With B3LYP-D4/C-PCM, we obtain for the cleavage of the Ge–O bond by aqueous HF2⁻ in the Ge(OH)3-OGe(OH)3 cluster model of GeO2 (no added explicit water, 1 mol L⁻¹ etchant, associative reaction path) (remark: this method missed its lab check; the vibrations don't confirm a saddle; with so few waters the barrier may be far off) a Gibbs free energy at 25 °C of the upper point relative to the lower point (points taken from the ωB97M-V barrier) of 32.7 kJ/mol.
With PBEsol, we obtain for randomly distributed Pt_Ni substitutional defects in nickel disilicide (NiSi2) (Fm-3m) (defect-to-lattice-site ratio 2.9:100, corresponding to 9% of the nickel positions) a ρ of 5.27 g/cm3 and a volume change relative to the perfect crystal with the same number of lattice sites (uncertainty at least 0.5 percentage points) of 1.9 %.
Calculations on a Ga atom (bonded to 4 O at 1.82 to 1.91 Å) (the higher in coupling of 2 such) in amorphous 2:3:1 indium-gallium-zinc oxide (defect-free, melt-quenched sample 7) with r2SCAN with semicore states (remark: such values missed their lab check; a learned potential made the glass; the sign means little, as η is near 1) yield a NQCC C_Q for Ga-71 of 27.1 MHz.
With RPBE//rev-vdW-DF2, we obtain for *SiF2I2 → *SiFI2 + *F on Mo5Si3(110) (Si-terminated) (remark: the path may rise further; only an estimate, as no saddle converged; the reactant is unbound in this method, so this means little; the top lies below the separated reactants or products) an energy barrier for the surface reaction from the adsorbed initial state of -0.01 eV.
Calculations on a gallium atom occupying a zirconium lattice site in monoclinic zirconia (P21/c) (spin magnetic moments of 2 and 1 μB in charge states +1 and 0, respectively, metastable in charge state +1) with HSE06 (remark: the same atoms are lower as another defect; from an extrapolated curve; such values missed their lab check) yield a Franck–Condon shift dFC in charge state +1, from the geometry of charge state 0 of 0.82 eV and a Huang–Rhys factor S for relaxation in charge state +1 from the geometry of charge state 0 of 21.
With harmonic transition-state theory on rev-vdW-DF2, we obtain for cyclo[CCH(O)CH2CH2CHCHCH2CH2](ads) + O(ads) → cyclo[CCH(O)CH2CH2CCHCH2CH2](ads) + OH(ads) on Rh(100) (remark: this method missed its lab check on barriers) a common logarithm of the rate constant of the forward reaction in s⁻¹ per site, at 200 °C and unit coverages of 2.2, a common logarithm of the rate constant of the forward reaction in s⁻¹ per site, at 300 °C and unit coverages of 4.1, a common logarithm of the rate constant of the forward reaction in s⁻¹ per site, at 400 °C and unit coverages of 5.4 and a log10 of the reverse rate coefficient in s⁻¹ per surface site at 300 °C, for unit coverages of the reacting species of 1.2.
With transition-state theory on r2SCAN+rVV10 with RPBE's prefactor, we obtain for an isolated Sb adatom at the A step of stepped Ni(111) (square microfacet) (remark: this method missed its lab check on barriers) a hop frequency per pathway for crossing the descending step at 25 °C of 340 s⁻¹, a hop frequency per pathway for crossing the descending step at 100 °C of 29000 s⁻¹, a hop frequency per pathway for crossing the descending step at 250 °C of 4.7e+06 s⁻¹ and a hop frequency per pathway for crossing the descending step at 400 °C of 7.9e+07 s⁻¹.
With PBEsol, we obtain for boron phosphide (BP) (F-43m) (under (111)[11-2] shear, all other stress components relaxed) (remark: the same calculation in r2SCAN missed its lab check; another distortion may set in much earlier) a theoretical shear strength at the first true-stress peak of 26.2 GPa.
Calculations on the recoil ejection of GeO from the surface of initially clean Ge(100)-p(2×2) (asymmetric dimers) with 0.8 O/nm² added (GeO kicked as a unit along the outward surface normal, shared ligands included, bound by 2 Ge-Ge and 1 O-Ge bonds, Ge 0.07 Å below the topmost atom, 1.28 nm² supercell, T = 0 K, one 5.461 eV recoil trajectory) with r2SCAN molecular dynamics yield a net potential-energy increase ΔEp after 201.34 fs of 3.69 eV.
Calculations on HCl-covered tetragonal SrTiO3(001), SrO-terminated, at 14.9 HCl per nm², starting from the bare surface (1.21 nm^2 surface supercell) with r2SCAN+rVV10 (remark: a lower structure may exist; a rebuilt layer, which a real surface needn't reach; from a provisional projection) yield a pre-modification mean ICOHP of the back bonds to O that survive, at surface Ti that becomes bonded to 1 added Cl of -4.44 eV and a post-modification mean ICOHP of surviving back bonds to O at surface Ti bonded to 1 added Cl of -4.60 eV.
With PBEsol on r2SCAN geometries, we obtain for sodium diffusion via vacancies in ruthenium monosilicide (RuSi) (Pm-3m) (substituting for Ru, as a complex with a vacant Ru site) (remark: the same calculation in r2SCAN missed its lab check; an upper bound; sensitive to the numerical settings) an activation energy of diffusion at a fixed vacancy concentration of 3.48 eV.
Calculations on the band of the symmetric Si-O stretch of O bonded to C and Si (mixed with the Si-C stretch of CH2 bonded to C and Si; one mode per cell) at the reacting site after the step O-H* + Si(nPr)(OMe)3 → O-Si(nPr)(OMe)2* + MeOH on amorphous SiO2 surface model (OH coverage = 4.1 nm⁻²) (supercell cross-section 1.5 nm²) with PBEsol (remark: not checked against measurements; one small patch, and a learned potential made the glass; another conformer than in r2SCAN+rVV10; the product may have lower forms) yield an IR band intensity per simulation cell (electric field along the surface normal) of 60 km/mol.
With LAK on r2SCAN geometries, we obtain for an O atom (neighbours Ga at 1.84 Å (which has 4 O), Ga at 1.98 Å (3 O), In at 2.22 Å (6 O); 3.14 Å from the defect) at an O vacancy (charge 0; the missing O was bonded to 1 In and 2 Ga; nearest metals In at 1.8 Å, Ga at 1.8 Å, Ga at 3.0 Å, Ga at 3.1 Å and Ga at 3.5 Å) in amorphous In-Ga-O with In:Ga = 1:5 (remark: such values missed their lab check; a learned potential made the glass) an oxygen-17 quadrupolar coupling C_Q of -4.76 MHz and an asymmetry parameter η of the electric field gradient tensor of 0.78.
Calculations on iPrOH adsorbed on bare monoclinic HfO2(001) (adsorbed as the whole molecule, 0.95 per square nanometre) with rev-vdW-DF2//r2SCAN+rVV10 (remark: the surface is metastable, as it has a lower form; at best metastable, as a reacted form is lower in r2SCAN+rVV10; a bond of the surface opens) yield a binding energy to the surface (negative if bound) of -2.03 eV.
Calculations on palladium monosilicide (PdSi) (Pnma) (isostructural with MnP, axes chosen so that b < a < c, pulled parallel to [010], only the axial stress nonzero) with RPBE yield a σ_true (tension, ε = 1%) of 0.65 GPa, a σ_true (tension, ε = 2.5%) of 1.70 GPa, a σ_true (tension, ε = 5%) of 3.67 GPa, a σ_true (tension, ε = 7.5%) of 5.73 GPa, a σ_true (tension, ε = 10%) of 7.50 GPa and a σ_true (tension, ε = 12.5%) of 9.30 GPa.
Calculations on a Zn atom (bonded to 3 O; to 4 O without the defect; 1.63 Å from the defect) at an O vacancy with one H 2.4 Å away (charge -1; as H on metal; the missing O was bonded to 1 Ga and 3 Zn; the metals nearest to the vacant site are Zn at 1.6 Å, Ga at 1.8 Å, Zn at 2.0 Å, Zn at 2.5 Å and Zn at 3.5 Å) in amorphous Ga-Zn-O with Ga:Zn = 1:2 with HSE06 on r2SCAN geometries (remark: such values missed their lab check; a learned potential made the glass; metals trap two of the electrons, and in HSE06 such forms are almost never as stable as charge +1) yield a ⁶⁷Zn quadrupole coupling constant (C_Q) of -16.4 MHz.
With r2SCAN, we obtain for the silver–vacancy complex (Ag_Zn–Va_Zn) in zinc blende ZnS (F-43m) (energetically preferred configuration in each charge state) (remark: the pair may not be bound; not checked against measurements) a charge-state transition level (2−/3−) referenced to the VBM of 1.54 eV, a shift per unit pressure of the (-2/-3) defect level measured from the valence band edge, ET − EV of 10 meV/GPa and a pressure coefficient of the (-2/-3) transition level relative to the conduction band, as depth below the CBM of 48 meV/GPa.
With r2SCAN+rVV10, we obtain for an F atom (bonded to 3 La of the surface; F-surface La 2.36 to 2.98 Å) of reacted XeF2 (split into Xe (on La) and 2 × F (on La)) on bare hexagonal La2O3(0001) surface (surface coverage 0.83 nm⁻²) (remark: other products may be lower) a perpendicular height above the outermost heavy atom of the adsorbate-free substrate of 1.0 angstrom.
With r2SCAN, we obtain for the Mn impurity in a Σ7 [-111](321) symmetric tilt boundary of BCC Mo (solute in place of Mo, solute density per area 5.38 nm⁻²) (remark: the solute changed the boundary's structure) a minimum Mn-Mo internuclear distance of 2.40 angstrom, a minimum Mn-Mn distance of 2.73 angstrom, a manganese solute charge by Bader partitioning of -0.12 e and a grain boundary expansion relative to the clean boundary, measured along the boundary normal of -0.27 angstrom.
With PBEsol ΔSCF on r2SCAN geometries, we obtain for the indium–vacancy complex (In_Ga–Va_Ga) in monoclinic gallium oxide (charge -3, on the Ga site with 4 O at 1.84 to 1.87 Å, the Ga site with 4 O at 1.84 to 1.87 Å, the Ga site with 4 O at 1.84 to 1.87 Å and the Ga site with 6 O at 1.94 to 2.08 Å, atom: Ga with 6 O at 1.89 to 2.17 Å, part of the defect) (remark: such values missed their lab check, which had only other elements) a Ga 2p XPS chemical shift vs. the mean of all gallium sites in the defect-free crystal of -1.41 eV.
With r2SCAN, we obtain for the titanium–vacancy complex (Ti_Si–Va_N) in beta-silicon nitride (on N bonded to 3 Si at 1.73 Å on average, magnetization 0 μB per cell at charge +3 and 1 μB per cell at charge +2, not the lowest-energy form at charge +3) (remark: one charge is never the lowest (negative U); one charge would lose its carrier to a band; this method missed its lab check) a charge-state transition level (3+/2+) referenced to the VBM of -0.31 eV and a charge-state transition level (3+/2+) under the CBM of 5.30 eV.
Calculations on a selenium atom occupying an oxygen lattice site in sapphire (alumina) (charge +1, spin 1/2, about C2 symmetry, nucleus: Al with 5 O at 1.75 to 2.11 Å and 1 Se at 2.18 Å, 2.18 Å from the atom with the most spin, mean of 2 alike) with r2SCAN on HSE06 geometries (remark: this charge is never the stable one) yield a ²⁷Al quadrupolar coupling constant of -12.7 MHz and a Voronoi spin population of the atom of -0.004 electrons.
Calculations on the reaction C2H2(g) → C2H2* (addition to dangling bonds; one C atom bonds to each site) at two top atoms that face each other across a trough (bare C and bare C) on diamond (110) (H-terminated apart from the reacting site) (periodic surface cell, 1.07 nm²) with transition-state theory on r2SCAN+rVV10 (remark: this method missed its lab check on barriers) yield a log10 of the reaction rate per free site in s⁻¹ from the gas at 1 Torr and 700 °C of 2.2, a log10 of the reaction rate per free site in s⁻¹ from the gas at 1 Torr and 900 °C of 2.4 and a log10 of the reaction rate per free site in s⁻¹ from the gas at 1 Torr and 1100 °C of 2.6.
With r2SCAN+rVV10, we obtain for the reaction Zn-O + H2 → Zn-H + H-O of one molecule with one Zn-O bond in Zn2SiO4 in the amorphous state (one reaction site selected for a low transition state, bond length 3.4 Å, 3 O on the attacked Zn, 1 Si and 1 Zn on the leaving O, angles to that bond at O of 107° and 120°) (remark: this method missed its lab check on reaction energies; a learned potential made the glass; other bonds change too; the search is unsure in glasses with a metal; reducing the cations instead may be far more favourable; the attacked bond doesn't fully break; counted from a lower form of the glass) a ΔG_rxn (25 °C, each gas at 1 bar) of 0.29 eV, a ΔG_rxn (400 °C, each gas at 1 bar) of 0.79 eV and a ΔG_rxn (900 °C, each gas at 1 bar) of 1.45 eV.